Simulation summary

With LDA, we obtain for BaVNiAs2 in I-4m2, tetragonal (lattice parameters set to BaVNiP2 values) a DOS within ~0.2 eV of E_F of 0.585 states/eV per atom, a spin polarization ratio near the Fermi energy of 55.61 % and a largest single-site spin moment (m_max) of 0.931 Bohr magnetons.
Calculations on RhCu2Al2 in P3m1, trigonal with PBEsol yield a compression modulus of 139 GPa.
Calculations on ordered Zn0.5Cd0.25Hg0.25S0.75Se0.25 in Pm, monoclinic with evGW0@r2SCAN yield a computed direct band gap of 1.630 eV.
With r2SCAN+rVV10, we obtain for Mo3Se4Te2 in P-3m1, trigonal a lowest optical phonon frequency at Γ (imaginary shown as negative) of 12.53 cm-1.
With PBEsol, we obtain for zirconium diselenide in I-42d, tetragonal a static dielectric constant ε_0 of 9.7.
Calculations on ZrTiCu in P4/nmm, tetragonal with r2SCAN-L yield a volume of 17.3 Å³/atom.
Calculations on MgB2Se3S in Cm, monoclinic with r2SCAN yield an average electronic part of the relative permittivity of 5.719 and a polarization-averaged long-wavelength refractive index of 2.391.
With HSE06, we obtain for Sc10CuAu in I4/mmm, tetragonal a DOS within ~0.4 eV of E_F of 0.746 states/eV per atom, a spin polarization ratio near the Fermi energy of 22.22 % and a largest single-site spin moment (m_max) of 0.836 Bohr magnetons.
With r2SCAN, we obtain for MgYZr2C in P4/mmm, tetragonal a volume of 21.0 Å³/atom.
With LDA, we obtain for ordered La2S2Te0.5Se0.5 in C2/m, monoclinic an energy of mixing ΔE_mix (reference states: La2S2Te and La2S2Se, both in space group Immm) of 8.86 meV per atom.
Calculations on Ag4SnBi in P4/mmm, tetragonal with PBEsol (remark: without LO-TO splitting) yield a highest optical phonon frequency at Γ of 142 cm-1.
Calculations on Ti6Mn3Al2Tl in Cmmm, orthorhombic with PBEsol yield a volume of 14.8 Å³/atom.
Calculations on Mg3AgCu2 in P4/mmm, tetragonal with PET-OMAD-S (machine-learned potential) yield a lowest optical phonon frequency at Γ (imaginary shown as negative) of 90.49 cm-1.
Calculations on ordered BCl1.5I1.5 in P-6, hexagonal with rVV10 yield a lowest optical phonon frequency at Γ (imaginary shown as negative) of 34.02 cm-1.
Calculations on Na2Mg2Si2O7 in P-31m, trigonal with PET-OMAD-S (machine-learned potential) yield a volume of 10.8 Å³/atom.
With r2SCAN, we obtain for SrLaPd6Au4 in Immm a max. Γ phonon freq. (computed cell) of 227.9 cm-1 and an energy of mixing ΔE_mix (reference states: SrPd3Au2 and LaPd3Au2, both in space group P6/mmm) of -6.828 meV per atom.
Calculations on Y2RuSi in P4/mmm, tetragonal with PBEsol (remark: without LO-TO splitting) yield a highest optical phonon frequency at Γ of 237 cm-1.
Calculations on ordered MgS0.2Te0.8 in I-4m2, tetragonal with LDA yield a volume of 29.8 Å³/atom.
With evGW@r2SCAN, we obtain for Rb2Na2HgAs2 in R-3m, rhombohedral a computed energy gap of 1.83 eV.
With PBEsol, we obtain for Cu2CdPbS4 in I-42m a lowest optical phonon frequency at Γ (imaginary shown as negative) of 62.07 cm-1.
With HSE12, we obtain for YPd7 in Fm-3m, cubic a compression modulus of 147 GPa.
Calculations on Mg2ZnNi in P4/mmm, tetragonal with PBEsol (remark: without LO-TO splitting) yield a highest optical phonon frequency at Γ of 321 cm-1.
With r2SCAN, we obtain for In5Ga2As3Bi4 in R3m, rhombohedral (lattice parameters set to In5Ga2As3Sb4 values) a DOS within ~0.4 eV of E_F of 0.092 states/eV per atom.
With HISS, we obtain for ordered Y2Se1.5S0.5Te in C2, monoclinic a volume of 31.6 Å³/atom.